Calculated properties

WReS3Te in P3m1 by HSE06+D3(BJ) -> ΔE_f -0.6 eV atom⁻¹
TlMgYCl6 in P312 by HSE06 -> ΔE_f -2.1 eV atom⁻¹
double perovskite Ca2LaTaO6 by MACE-MPA-0+D3(BJ) (machine-learned potential) -> ΔE_f -3.4 eV atom⁻¹
Li3Y2ScS3Te3 in P31m by PET-MAD-S 1.6 (machine-learned potential) -> ΔE_f -1.8 eV atom⁻¹
ordered Ti0.5Zr0.5WSi in I4mm by PBEsol -> ΔE_f -0.5 eV atom⁻¹
BaZnGa3 in I4mm by HSE06 -> ΔE_f -0.4 eV atom⁻¹
CaMgGa3 in I-4m2 by LDA -> ΔE_f -0.4 eV atom⁻¹
TaAl5 in P4/mmm by PET-MAD-S 1.6 (machine-learned potential) -> ΔE_f -0.1 eV atom⁻¹